First-principles data

H interstitial in an amorphous In-Zn mixed oxide (In:Zn = 1:2 by moles of metal), average over samples by HSE06 + transition-state theory with r2SCAN prefactors (remark: a learned potential made the glass; the activation energy is too high, to judge by measurements) => log10 of the defect's diffusivity in cm²/s (at 100 °C, Fermi level at the conduction band minimum, with trapping at charge -1) -17.0, log10 of the defect's diffusivity in cm²/s (at 200 °C, Fermi level at the conduction band minimum, with trapping at charge -1) -13.7, log10 of the defect's diffusivity in cm²/s (at 300 °C, Fermi level at the conduction band minimum, with trapping at charge -1) -11.5, log10 of the defect's diffusivity in cm²/s (at 400 °C, Fermi level at the conduction band minimum, with trapping at charge -1) -10.0
hydrogenated amorphous silicon, with 10% H (modelled as H12Si108), reaction Si-Si + H2S → Si-SH + H-Si of one molecule with one Si-Si bond, mean over 3 typical bonds by rev-vdW-DF2 on r2SCAN+rVV10 geometries (remark: barely checked against measurements; a learned potential made the glass; probably about 0.2 eV too low, to judge by coupled cluster on molecules; many such bonds gave no path; at some sites the attacked bond doesn't fully break; at some sites it includes the molecule's move from another atom, where it may react more easily) => activation barrier (from the molecule's lowest state beside the bond) 0.95 eV